First-principles data

With r2SCAN, we obtain for V2Nb2O7 (C2/m, monoclinic) a net spin moment of 0.55 Bohr magnetons per atom.

With PET-MAD-S 1.6+D3(BJ) (machine-learned potential), we obtain for TeAsI (P3m1, trigonal) a bulk modulus of 23 GPa.

Calculations on Sn4GeS4Se6 (P3m1) (+1.2% uniaxial strain along [0001]) with r2SCAN+D3(BJ) yield a V/N of 24.5 Å³/atom.

With MACE-MPA-0 (machine-learned potential), we obtain for Mg6GeO8 (Fm-3m, cubic) (+1.6% biaxial strain in the (001) plane) an E_strained − E_unstrained of 3.816 meV/atom and a half-trace of the in-plane stress tensor (compression negative) of 3.608 GPa.

With MACE-MPA-0 (machine-learned potential), we obtain for Ta3Ni2 (I4/mmm) a wavenumber of the lowest-lying optical phonon at the Brillouin zone centre (negative if imaginary) of 85.76 cm^-1.

Calculations on A15 Ta3Au (Pm-3n, cubic) (+2.4% uniaxial strain along [110], other dimensions held) with CHGNet 0.3.0 (machine-learned potential) yield an E_strained − E_unstrained of 8.294 meV/atom and an axial stress under uniaxial loading (tensile positive) of 6.087 GPa.

With optB86b-vdW, we obtain for Nb2VN3 (Cm) a density of electronic states g(E) within roughly 0.4 eV on either side of the Fermi level of 0.296 states/eV per atom.

With PET-MAD-S 1.6 (machine-learned potential), we obtain for MoWO6 (P4mm, tetragonal) (-3% biaxial strain in the (001) plane) an E_strained − E_unstrained of 27.78 meV/atom and a half-trace of the in-plane stress tensor (compression negative) of -10.14 GPa.

With r2SCAN, we obtain for RbLiIrCl6 (P-31m, trigonal) a crystal density of 3.578 g/cm3, a mean nearest-neighbor separation of 2.531 Å, a lattice parameter a of 6.257 Å and a c of 13.62 Å.

With HSE06, we obtain for Fe4C3O (R-3m, rhombohedral) (remark: doubtful: the cell isn't fully relaxed) a density of electronic states g(E) within roughly 0.2 eV on either side of the Fermi level of 0.406 states/eV per atom, a spin polarization near the Fermi level of -29.91 % and a maximum local spin moment of 3.712 μ_B.

Calculations on Ga3Al2N4As (Cm, monoclinic) with SevenNet-0 (machine-learned potential) yield a wavenumber of the lowest-lying optical phonon at the Brillouin zone centre (negative if imaginary) of 74.54 cm^-1.

Calculations on Al3S2 (R-3m, rhombohedral) with PBEsol yield a ΔE_f of -0.44 eV per atom.